{"formula": "α-aluminum oxide", "sg": "R3̄c", "case": "O vacancy defect paired with a La-for-Al substitution, total magnetic moment 1 μB for q = +3 and 0 μB for q = +2", "xc": "DD-r2SCAN + one-dimensional multiphonon theory with HSE06 coupling", "remark": "the repulsion is overstated; such values missed their lab check badly, and real capture can be far faster", "direct non-radiative multiphonon capture cross-section for holes at 300 K, defect initially in charge state +2 [cm²]": 6.6e-21}
{"formula": "rutile TiO2", "sg": "P42/mnm", "case": "Pt on Ti's site, net spin 0 μB at charge 0 and 1 μB at charge -1", "xc": "HSE06 + one-dimensional multiphonon theory", "remark": "depends on the cell's size; from an extrapolated curve; such values missed their lab check badly, and real capture can be far faster", "electron capture cross-section σn at 300 K via direct multiphonon emission, defect charge q = 0 before capture [cm²]": 2.9e-15, "electron capture cross-section σn at 150 K via direct multiphonon emission, defect charge q = 0 before capture [cm²]": 4.6e-15, "electron capture cross-section σn at 450 K via direct multiphonon emission, defect charge q = 0 before capture [cm²]": 2.2e-15, "electron capture coefficient Cn at 300 K by direct multiphonon capture, initial charge state 0 [cm³/s]": 3.6e-08, "local Arrhenius activation energy of the electron-capture cross-section σn at about 300 K, trap charge 0 before capture [eV]": -0.02}
{"formula": "zincite (zinc oxide)", "case": "Ir-for-Zn substitution, total magnetic moment 1 μB for q = +2 and 2 μB for q = +1", "xc": "r2SCAN + one-dimensional multiphonon theory with HSE06 coupling", "remark": "depends on where the coupling is taken; such values missed their lab check badly, and real capture can be far faster", "direct non-radiative multiphonon capture cross-section for holes at 300 K, defect initially in charge state +1 [cm²]": 2.4e-17}
{"formula": "rhombohedral LaAlO3", "sg": "R-3c", "case": "Ti on Al's site, net spin 0 μB at charge +1 and 1 μB at charge 0", "xc": "r2SCAN + one-dimensional multiphonon theory with HSE06 coupling", "remark": "other routes probably dominate; depends on where the coupling is taken; such values missed their lab check badly, and real capture can be far faster", "electron capture cross-section σn at 300 K via direct multiphonon emission, defect charge q = +1 before capture [cm²]": 3e-16}
{"formula": "diamond cubic silicon", "sg": "Fd3̄m", "case": "C in an interstitial position paired with an Au substitutional, total magnetic moment 1 μB for q = 0 and 0 μB for q = -1", "xc": "r2SCAN + one-dimensional multiphonon theory with HSE06 coupling", "remark": "the spin is unsure; the same atoms are lower as another defect; may be a broken-symmetry spin state; from an extrapolated curve; other routes probably dominate; such values missed their lab check badly, and real capture can be far faster", "electron capture cross-section σn at 300 K via direct multiphonon emission, defect charge q = 0 before capture [cm²]": 4.7e-20}
{"formula": "beta-Ga2O3", "sg": "C2/m", "case": "S on O's site next to a vacancy of Ga, on the Ga site with 4 O neighbours at a mean 1.84 Å and the O site with 3 Ga neighbours at a mean 1.87 Å, net spin 0 μB at charge +1 and 1 μB at charge 0", "xc": "r2SCAN + one-dimensional multiphonon theory with HSE06 coupling", "remark": "one charge is never the lowest (negative U); the same atoms are lower as another defect; it has rearranged away from the named sites; the host also self-traps holes; such values missed their lab check badly, and real capture can be far faster", "direct non-radiative multiphonon capture cross-section for holes at 300 K, defect initially in charge state 0 [cm²]": 8.2e-17}
{"formula": "monoclinic hafnia", "sg": "P2₁/c", "case": "Sn-for-Hf substitution paired with a C-for-O substitution, O site, CN = 3 (Hf), d_avg = 2.08 Å, M = 1 μB (q = +3), 0 μB (q = +2)", "xc": "DD-r2SCAN + one-dimensional multiphonon theory with HSE06 coupling", "remark": "it has rearranged away from the named sites; one charge is never the lowest (negative U); other routes probably dominate; such values missed their lab check badly, and real capture can be far faster", "electron capture cross-section σn at 300 K via direct multiphonon emission, defect charge q = +3 before capture [cm²]": 3.2e-24}
{"formula": "4H-SiC", "sg": "P63mc", "case": "P on C's site next to interstitial C, on the quasi-cubic site of C, net spin 0 μB at charge +3 and 1 μB at charge +2, in a metastable form at charge +3", "xc": "HSE06 + one-dimensional multiphonon theory", "remark": "it has rearranged away from the named sites; the pair isn't bound at some charges; the carrier changes its orbital on the way; one vibration describes it poorly; from an extrapolated curve; other routes probably dominate; such values missed their lab check badly, and real capture can be far faster", "electron capture cross-section σn at 300 K via direct multiphonon emission, defect charge q = +3 before capture [cm²]": 2.3e-21, "electron capture cross-section σn at 150 K via direct multiphonon emission, defect charge q = +3 before capture [cm²]": 1.9e-21, "electron capture cross-section σn at 450 K via direct multiphonon emission, defect charge q = +3 before capture [cm²]": 4.8e-21, "electron capture coefficient Cn at 300 K by direct multiphonon capture, initial charge state +3 [cm³/s]": 4.5e-14, "local Arrhenius activation energy of the electron-capture cross-section σn at about 300 K, trap charge +3 before capture [eV]": 0.03}
{"formula": "wurtzite aluminum nitride", "sg": "P6₃mc", "case": "P-for-Al substitution, M_tot = 1 μ_B at q = +1, M_tot = 0 μ_B at q = 0, metastable state at q = +1", "xc": "DD-r2SCAN + one-dimensional multiphonon theory with HSE06 coupling", "remark": "one charge is never the lowest (negative U); such values missed their lab check badly, and real capture can be far faster", "electron capture cross-section σn at 300 K via direct multiphonon emission, defect charge q = +1 before capture [cm²]": 3.7e-15}
{"formula": "alpha-quartz SiO2", "sg": "P3221", "case": "interstitial B, net spin 1 μB at charge 0 and 0 μB at charge -1, in a metastable form at charge -1", "xc": "r2SCAN + one-dimensional multiphonon theory with HSE06 coupling", "remark": "one charge is never the lowest (negative U); a lower electronic state was found; one vibration describes it poorly; such values missed their lab check badly, and real capture can be far faster", "electron capture cross-section σn at 300 K via direct multiphonon emission, defect charge q = 0 before capture [cm²]": 1.2e-18}
{"formula": "HZO (HfZrO₄)", "sg": "Pc", "case": "O vacancy defect paired with an O vacancy defect, on the O site with 2 Hf + 1 Zr neighbours at a mean 2.11 Å and the O site with 2 Hf + 2 Zr neighbours at a mean 2.19 Å, net spin 1 μB at charge +3 and 0 μB at charge +2, metastable configuration at charge +3", "xc": "HSE06 + one-dimensional multiphonon theory", "remark": "one charge is never the lowest (negative U); the pair isn't bound at some charges; from an extrapolated curve; other routes probably dominate; such values missed their lab check badly, and real capture can be far faster", "electron capture cross-section σn at 300 K via direct multiphonon emission, defect charge q = +3 before capture [cm²]": 3.5e-17, "electron capture cross-section σn at 150 K via direct multiphonon emission, defect charge q = +3 before capture [cm²]": 1.5e-17, "electron capture cross-section σn at 450 K via direct multiphonon emission, defect charge q = +3 before capture [cm²]": 9.8e-17, "electron capture coefficient Cn at 300 K by direct multiphonon capture, initial charge state +3 [cm³/s]": 3e-10, "local Arrhenius activation energy of the electron-capture cross-section σn at about 300 K, trap charge +3 before capture [eV]": 0.06}
{"formula": "hexagonal La2O3", "sg": "P-3m1", "case": "Sn on La's site, net spin 0 μB at charge +1 and 1 μB at charge 0, in a metastable form at charge +1", "xc": "r2SCAN + one-dimensional multiphonon theory with HSE06 coupling", "remark": "one charge is never the lowest (negative U); other routes probably dominate; such values missed their lab check badly, and real capture can be far faster", "electron capture cross-section σn at 300 K via direct multiphonon emission, defect charge q = +1 before capture [cm²]": 5.4e-18}
{"formula": "c-indium(III) oxide", "case": "In vacancy defect paired with a Sn-for-In substitution, In sites with 6 O ligands, mean bond length 2.18 Å, and 6 O ligands, mean bond length 2.19 Å, net spin moment 1 μB when the charge is +1 and 0 μB when it is 0", "xc": "r2SCAN + one-dimensional multiphonon theory with HSE06 coupling", "remark": "one charge is never the lowest (negative U); a lower electronic state was found; the host also self-traps holes; from an extrapolated curve; such values missed their lab check badly, and real capture can be far faster", "direct non-radiative multiphonon capture cross-section for holes at 300 K, defect initially in charge state 0 [cm²]": 7.2e-15}
{"formula": "tetragonal STO", "case": "Pd-for-Ti substitution, total magnetic moment 1 μB for q = -1 and 2 μB for q = -2", "xc": "DD-r2SCAN + one-dimensional multiphonon theory with HSE06 coupling", "remark": "depends on the cell's size; may include a distortion of the host itself; from an extrapolated curve; such values missed their lab check badly, and real capture can be far faster", "electron capture cross-section σn at 300 K via direct multiphonon emission, defect charge q = -1 before capture [cm²]": 3.3e-16}
{"formula": "alpha-gallium nitride", "case": "Mg-for-Ga substitution paired with a Li-for-Ga substitution, total magnetic moment 2 μB for q = -1 and 1 μB for q = -2", "xc": "HSE06 + one-dimensional multiphonon theory", "remark": "the pair isn't bound at some charges; from an extrapolated curve; near or past the s-wave limit, so it only shows fast capture; such values missed their lab check badly, and real capture can be far faster", "direct non-radiative multiphonon capture cross-section for holes at 300 K, defect initially in charge state -2 [cm²]": 1.8e-13, "direct non-radiative multiphonon capture cross-section for holes at 150 K, defect initially in charge state -2 [cm²]": 2.5e-13, "direct non-radiative multiphonon capture cross-section for holes at 450 K, defect initially in charge state -2 [cm²]": 1.7e-13, "hole capture coefficient Cp at 300 K by direct multiphonon capture, initial charge state -2 [cm³/s]": 1.8e-06, "apparent activation energy Eσ for hole capture at charge -2, from the cross-section near 300 K [eV]": -0.01}
{"formula": "magnesium oxide (MgO)", "sg": "Fm3̄m", "case": "Ga-for-Mg substitution, total magnetic moment 1 μB for q = 0 and 0 μB for q = -1", "xc": "HSE06 + one-dimensional multiphonon theory", "remark": "one charge is never the lowest (negative U); near or past the s-wave limit, so it only shows fast capture; such values missed their lab check badly, and real capture can be far faster", "electron capture cross-section σn at 300 K via direct multiphonon emission, defect charge q = 0 before capture [cm²]": 1.6e-13, "electron capture cross-section σn at 150 K via direct multiphonon emission, defect charge q = 0 before capture [cm²]": 2.4e-13, "electron capture cross-section σn at 450 K via direct multiphonon emission, defect charge q = 0 before capture [cm²]": 1.2e-13, "electron capture coefficient Cn at 300 K by direct multiphonon capture, initial charge state 0 [cm³/s]": 3.1e-06, "local Arrhenius activation energy of the electron-capture cross-section σn at about 300 K, trap charge 0 before capture [eV]": -0.02}
{"formula": "2H-tungsten diselenide", "sg": "P6₃/mmc", "case": "Re-for-W substitution, total magnetic moment 0 μB for q = +1 and 1 μB for q = 0", "xc": "HSE06 + one-dimensional multiphonon theory", "remark": "the carrier changes its orbital on the way; other routes probably dominate; such values missed their lab check badly, and real capture can be far faster", "direct non-radiative multiphonon capture cross-section for holes at 300 K, defect initially in charge state 0 [cm²]": 8.8e-24, "direct non-radiative multiphonon capture cross-section for holes at 450 K, defect initially in charge state 0 [cm²]": 2.2e-21, "hole capture coefficient Cp at 300 K by direct multiphonon capture, initial charge state 0 [cm³/s]": 1.2e-16, "apparent activation energy Eσ for hole capture at charge 0, from the cross-section near 300 K [eV]": 0.38}
{"formula": "boron nitride (BN)", "sg": "F4̄3m", "case": "B vacancy defect, total magnetic moment 3 μB for q = 0 and 2 μB for q = -1", "xc": "HISS + one-dimensional multiphonon theory with HSE06 coupling", "remark": "the carrier changes its orbital on the way; other routes probably dominate; such values missed their lab check badly, and real capture can be far faster", "direct non-radiative multiphonon capture cross-section for holes at 300 K, defect initially in charge state -1 [cm²]": 4.6e-21}
{"formula": "c-boron arsenide", "case": "H in an interstitial position, M_tot = 1 μ_B at q = 0, M_tot = 0 μ_B at q = -1, metastable state at q = -1", "xc": "HSE06 + one-dimensional multiphonon theory", "remark": "such values missed their lab check badly, and real capture can be far faster", "electron capture cross-section σn at 300 K via direct multiphonon emission, defect charge q = 0 before capture [cm²]": 1.5e-15, "electron capture cross-section σn at 150 K via direct multiphonon emission, defect charge q = 0 before capture [cm²]": 7.8e-16, "electron capture cross-section σn at 450 K via direct multiphonon emission, defect charge q = 0 before capture [cm²]": 2.2e-15, "electron capture coefficient Cn at 300 K by direct multiphonon capture, initial charge state 0 [cm³/s]": 3e-08, "local Arrhenius activation energy of the electron-capture cross-section σn at about 300 K, trap charge 0 before capture [eV]": 0.03}
{"formula": "C-type yttria", "case": "Cu-for-Y substitution, 6-fold O-coordinated Y site, mean distance 2.28 Å, total magnetic moment 1 μB for q = +1 and 2 μB for q = 0, metastable configuration for q = 0", "xc": "HSE06 + one-dimensional multiphonon theory", "remark": "the host also self-traps holes; such values missed their lab check badly, and real capture can be far faster", "direct non-radiative multiphonon capture cross-section for holes at 300 K, defect initially in charge state 0 [cm²]": 1.2e-15, "direct non-radiative multiphonon capture cross-section for holes at 150 K, defect initially in charge state 0 [cm²]": 1.9e-15, "direct non-radiative multiphonon capture cross-section for holes at 450 K, defect initially in charge state 0 [cm²]": 8.5e-16, "hole capture coefficient Cp at 300 K by direct multiphonon capture, initial charge state 0 [cm³/s]": 8.1e-09, "apparent activation energy Eσ for hole capture at charge 0, from the cross-section near 300 K [eV]": -0.02}
{"formula": "beta-silicon nitride", "sg": "P6₃/m", "case": "P-for-Si substitution paired with a Ge-for-Si substitution, M_tot = 1 μ_B at q = 0, M_tot = 0 μ_B at q = -1, metastable state at q = -1", "xc": "DD-r2SCAN + one-dimensional multiphonon theory with HSE06 coupling", "remark": "one charge is never the lowest (negative U); such values missed their lab check badly, and real capture can be far faster", "electron capture cross-section σn at 300 K via direct multiphonon emission, defect charge q = 0 before capture [cm²]": 1.4e-14}
{"formula": "IGZO (InGaZnO₄)", "sg": "P2/m", "case": "F in an interstitial position paired with a W-for-In substitution, ordered-cation cell, In site, coordination number 6 (O), d_avg = 2.19 Å, M = 0 μB (q = +2), M = 1 μB (q = +1), metastable at q = +1", "xc": "HISS + one-dimensional multiphonon theory with HSE06 coupling", "remark": "from an extrapolated curve; near or past the s-wave limit, so it only shows fast capture; such values missed their lab check badly, and real capture can be far faster", "electron capture cross-section σn at 300 K via direct multiphonon emission, defect charge q = +2 before capture [cm²]": 1.9e-13}
{"formula": "zinc blende ZnS", "sg": "F4̄3m", "case": "Ge-for-Zn substitution, total magnetic moment 1 μB for q = +1 and 0 μB for q = 0", "xc": "r2SCAN + one-dimensional multiphonon theory with HSE06 coupling", "remark": "from an extrapolated curve; other routes probably dominate; such values missed their lab check badly, and real capture can be far faster", "electron capture cross-section σn at 300 K via direct multiphonon emission, defect charge q = +1 before capture [cm²]": 2.8e-17}
{"formula": "zinc blende ZnSe", "sg": "F4̄3m", "case": "Sn-for-Zn substitution, total magnetic moment 0 μB for q = +2 and 1 μB for q = +1", "xc": "r2SCAN + one-dimensional multiphonon theory with HSE06 coupling", "remark": "from an extrapolated curve; other routes probably dominate; such values missed their lab check badly, and real capture can be far faster", "electron capture cross-section σn at 300 K via direct multiphonon emission, defect charge q = +2 before capture [cm²]": 3.8e-15}
{"formula": "zinc blende gallium arsenide", "case": "Na-for-Ga substitution, total magnetic moment 1 μB for q = -1 and 0 μB for q = -2", "xc": "HISS + one-dimensional multiphonon theory with HSE06 coupling", "remark": "from an extrapolated curve; such values missed their lab check badly, and real capture can be far faster", "direct non-radiative multiphonon capture cross-section for holes at 300 K, defect initially in charge state -2 [cm²]": 7.5e-15}
{"formula": "rutile SnO2", "sg": "P42/mnm", "case": "Re on Sn's site, net spin 2 μB at charge +1 and 3 μB at charge 0", "xc": "HISS + one-dimensional multiphonon theory with HSE06 coupling", "remark": "other routes probably dominate; depends on where the coupling is taken; such values missed their lab check badly, and real capture can be far faster", "electron capture cross-section σn at 300 K via direct multiphonon emission, defect charge q = +1 before capture [cm²]": 8.2e-18}
{"formula": "cubic indium phosphide", "sg": "F4̄3m", "case": "In-on-P antisite defect, total magnetic moment 0 μB for q = +4 and 1 μB for q = +3", "xc": "HISS + one-dimensional multiphonon theory with HSE06 coupling", "remark": "one charge is never the lowest (negative U); the carrier changes its orbital on the way; from an extrapolated curve; other routes probably dominate; such values missed their lab check badly, and real capture can be far faster", "electron capture cross-section σn at 300 K via direct multiphonon emission, defect charge q = +4 before capture [cm²]": 1.1e-21}
{"formula": "zinc blende cadmium telluride", "case": "Ru-for-Cd substitution, M_tot = 3 μ_B at q = +1, M_tot = 4 μ_B at q = 0, metastable state at q = +1", "xc": "DD-r2SCAN + one-dimensional multiphonon theory with HSE06 coupling", "remark": "a lower electronic state was found; from an extrapolated curve; near or past the s-wave limit, so it only shows fast capture; such values missed their lab check badly, and real capture can be far faster", "direct non-radiative multiphonon capture cross-section for holes at 300 K, defect initially in charge state 0 [cm²]": 9.6e-14}
{"formula": "monoclinic ZrO2", "sg": "P21/c", "case": "Se on O's site, on the O site with 4 Zr neighbours at a mean 2.21 Å, net spin 1 μB at charge +5 and 0 μB at charge +4", "xc": "DD-r2SCAN + one-dimensional multiphonon theory with HSE06 coupling", "remark": "it has rearranged away from the named sites; one charge is never the lowest (negative U); an unsure charge correction; the host also self-traps holes; the repulsion is overstated; such values missed their lab check badly, and real capture can be far faster", "direct non-radiative multiphonon capture cross-section for holes at 300 K, defect initially in charge state +4 [cm²]": 3.3e-23}
{"formula": "rutile GeO2", "sg": "P42/mnm", "case": "Ta on Ge's site, net spin 0 μB at charge +1 and 1 μB at charge 0", "xc": "HSE06 + one-dimensional multiphonon theory", "remark": "other routes probably dominate; such values missed their lab check badly, and real capture can be far faster", "electron capture cross-section σn at 300 K via direct multiphonon emission, defect charge q = +1 before capture [cm²]": 4e-16, "electron capture cross-section σn at 150 K via direct multiphonon emission, defect charge q = +1 before capture [cm²]": 3.8e-16, "electron capture cross-section σn at 450 K via direct multiphonon emission, defect charge q = +1 before capture [cm²]": 5.6e-16, "electron capture coefficient Cn at 300 K by direct multiphonon capture, initial charge state +1 [cm³/s]": 8.9e-09, "local Arrhenius activation energy of the electron-capture cross-section σn at about 300 K, trap charge +1 before capture [eV]": 0.02}
{"formula": "diamond (carbon)", "case": "monovacancy paired with an O substitutional, total magnetic moment 3 μB for q = -1 and 2 μB for q = -2", "xc": "r2SCAN + one-dimensional multiphonon theory with HSE06 coupling", "remark": "the spin is unsure; the carrier changes its orbital on the way; from an extrapolated curve; such values missed their lab check badly, and real capture can be far faster", "electron capture cross-section σn at 300 K via direct multiphonon emission, defect charge q = -1 before capture [cm²]": 3.5e-19}